{"formula": "monoclinic zirconium oxide", "case": "defect pair of a C atom occupying an O lattice site and a Cl atom occupying an O lattice site, charge 0, spin 1/2, on the O site with 4 Zr at a mean 2.21 Å and the O site with 3 Zr at a mean 2.09 Å, about C1 symmetry, nucleus: O with 3 Zr at 2.04 to 2.18 Å, 4.27 Å from the atom with the most spin", "xc": "PBEsol on HSE06 geometries", "remark": "this charge is never the stable one", "isotropic hyperfine parameter a for ¹⁷O [MHz]": -3.98, "uniaxial hyperfine constant b of the oxygen-17 nucleus (A∥ = a + 2b) [MHz]": -2.89, "atomic spin population (Voronoi partitioning) [electrons]": 0.018}
{"formula": "WC (tungsten monocarbide)", "sg": "#187", "case": "Pt atom occupying a W lattice site", "xc": "optB86b-vdW on r2SCAN geometries", "remark": "not checked against measurements", "solution energy of Pt relative to bulk Pt and bulk W [eV]": 3.32}